First-principles data

Calculations on Ca2Pt2Cd in Immm, #71 (axes a < b < c) with r²SCAN yield a lattice parameter along the a axis of 4.443 Å, a unit-cell parameter b of 5.879 Å and a cell parameter along the c axis of 8.527 Å.
With HSE, we obtain for a Si_F center in sellaite (magnesium difluoride) a Si–F nearest-neighbour bond length for charge 0 of 1.95 Å, a Si displacement from the ideal lattice site, charge state 0 of 0.77 Å, a Si–Mg nearest-neighbour bond length for charge -1 of 2.33 Å, a Si displacement from the ideal lattice site, charge state -1 of 0.68 Å, a Si–Mg nearest-neighbour bond length for charge -2 of 2.39 Å and a Si displacement from the ideal lattice site, charge state -2 of 1.28 Å.